Formula, System, Functional, Shortest Co-W contact [Å], Cobalt solute charge by Bader partitioning [e], Change in grain boundary normal expansion with respect to the clean boundary [Å]
Co-doped Σ9 (114)[1-10] symmetric tilt grain boundary in bcc W, "substituting for W, 4.69 solute atoms per nm²", DFT (r2SCAN), 2.43, -0.57, -0.36